[r2SCAN meta-GGA] W2TiSi2C5 (R3m, no. 160), Ge on the Si site (GeSi) (site 2 of 2), on 1 of 8 sublattice sites: density of states within about 0.4 eV of the Fermi energy = 0.361 states/eV per atom
[optB88-vdW] TaMo2 (I4/mmm, no. 139), neutral vacancy on the Ta sublattice (VTa), Ta-rich environment, 27 atoms per supercell (remark: doubtful: it includes the strain energy of another functional's geometry): defect formation enthalpy ΔHf = 4.26 eV
[HSE06 hybrid DFT] Co2Ag2Cu(001) slab (C2/m, no. 12), 5.5 Å thick: calculated bandgap energy = 0.00 eV
[r2SCAN+SOC] Na2CdSTe (P3m1), (11-20) surface, 9.1 Å film: ionisation energy = 4.73 eV
[mTASK] ReSTe (I-4m2), Co substituting for Re, 1 in 8 (remark: doubtful: the moment doesn't fit the electron count, so bands are partly filled on this k-mesh): net spin magnetisation per cell = 1.333 Bohr magnetons, largest atomic spin magnetic moment = 1.829 Bohr magnetons
[r2SCAN meta-GGA] cobalt(II) hexafluoroantimonate (P-1, no. 2), free-standing 2D crystal, 1-layer slab: magnetization M = 0.20 μB per atom
[rev-vdW-DF2] WMoTe4 (Cmm2, no. 35): calculated bandgap energy = 0.91 eV
[r2SCAN+rVV10] Ti3WZn2 (P4/mmm, no. 123), Ga on the Zn site (GaZn), on 1 of 8 sublattice sites: density of states within about 0.4 eV of the Fermi energy = 0.773 states/eV per atom